Task: estimate the r2SCAN result for monoclinic Sr$_4$ON$_2$ in P2$_1$/c.
Answer: volume 21.4 Å³/atom

Q: What does r²SCAN+rVV10 give for rhombohedral Hg$_2$SnSe$_2$ in R-3m (spin polarization neglected)?
A: The volume is 24.9 Å³/atom.

Task: estimate the r2SCAN result for tetragonal SrCu$_2$Sn$_2$Bi$_4$ in P4/mmm.
Answer: calculated band gap 0.00 eV

Task: estimate the the learned potential PET-MAD, at its own relaxed structure and not DFT's result for NaZnAlN2 in C2/m.
Answer: volume in a learned potential, at its own relaxed structure 12.94 Å³ per atom, formation energy in a learned potential, at its own relaxed structures -0.605 eV per atom and energy above rivals in a learned potential, at its own relaxed structures 137 meV per atom

Q: What does r2SCAN give for rhombohedral K$_2$ZnP in R-3m?
A: The density is 1.93 g/cm³, the energy above competing phases is 106 meV/atom and the cohesive energy is 2.01 eV/atom.

Task: estimate the r2SCAN result for the (010) orthorhombic B$_2$O$_3$ surface in Imm2.
Answer: ionization potential 8.25 eV

Task: estimate the r2SCAN result for tetragonal TiVNi$_4$Zn$_2$Sb$_4$ in P-42m.
Answer: formation energy -0.36 eV/atom

Task: estimate the r²SCAN+rVV10 result for CsMn2SbBr2 in P-1.
Answer: density 4.44 g/cm³, energy above competing phases 110 meV/atom, cohesive energy 3.24 eV/atom and states at Fermi level 0.09 per eV per atom

Q: What does r²SCAN+rVV10 give for hexagonal ScAlZrSe$_5$ in P6$_3$mc?
A: The density is 4.81 g/cm³, the energy above competing phases is 123 meV/atom and the cohesive energy is 4.83 eV/atom.

Q: What does r2SCAN give for monoclinic LaFeC$_2$ in Cc?
A: The shear modulus is 83 GPa and the Young's modulus is 207 GPa.

Task: estimate the HSE06 result for Bi2O3 in R32.
Answer: calculated band gap 3.34 eV
Measurements on Bi2O3 (α, monoclinic, P21/c) find a band gap of 2.8 eV.

Q: What does r²SCAN+rVV10 give for Al2GaInMn2Se2Te6 in Pm, no. 6?
A: The shear modulus is 17 GPa and the Young's modulus is 43 GPa.

Task: estimate the r²SCAN+rVV10 result for the (001) triclinic Na$_4$MgWO$_6$ surface in P-1 (remark: may be polar).
Answer: surface energy 1.22 J/m2

Q: What does r2SCAN give for cubic VRe in Pm-3m?
A: The density is 14.28 g/cm³, the energy above competing phases is -61 meV/atom, the cohesive energy is 6.55 eV/atom and the states at Fermi level is 0.43 per eV per atom.

Task: estimate the r²SCAN+U+rVV10 result for VF2 in P42/mnm.
Answer: largest atomic moment 2.26 μB, magnetisation 0.00 T and lead of parallel spins over the best other order -4 meV per magnetic atom

Q: What does r²SCAN+rVV10 give for monoclinic Ge$_2$MoO$_7$ in P2$_1$?
A: The volume is 10.2 Å³/atom.

Task: estimate the a photovoltaic cell's simulation (drift-diffusion, with HSE06's gap and AMSET on r²SCAN's bands) result for orthorhombic CdZnS$_2$ in Pmc2$_1$.
Answer: cell efficiency under the laser at 405 nm 61.3 %, fill factor under the laser at 405 nm 89 %, short-circuit current per watt under the laser at 405 nm 322 mA/W and open-circuit voltage under the laser at 405 nm 2.15 V

Task: estimate the r2SCAN result for hexagonal Y$_4$Mn$_3$Al$_5$ in P-6m2.
Answer: density 4.50 g/cm³, energy above competing phases 52 meV/atom, cohesive energy 4.07 eV/atom and states at Fermi level 0.71 per eV per atom

Q: What does r²SCAN+U give for monoclinic BaMgVF$_6$ in P2/m?
A: The formation energy is -3.62 eV/atom.

Q: What does r²SCAN+rVV10 give for tetragonal BiMo$_2$O$_7$ in P4/nbm?
A: The volume is 15.4 Å³/atom.

Q: What does r²SCAN+U give for Cu2BeO4 in Fd-3m?
A: The volume is 8.7 Å³/atom.

Task: estimate the r2SCAN result for monoclinic SrCuAsF$_7$ in P2$_1$/c.
Answer: density 3.63 g/cm³, energy above competing phases 43 meV/atom and cohesive energy 4.17 eV/atom

Task: estimate the r²SCAN+U result for Ni2O6RuSc in R3, no. 146.
Answer: density 5.67 g/cm³ and energy above competing phases 24 meV/atom

Task: estimate the r2SCAN result for rhombohedral Pt$_2$Au$_2$ZrO$_5$ in R3m.
Answer: magnetic moment 0.00 μB/atom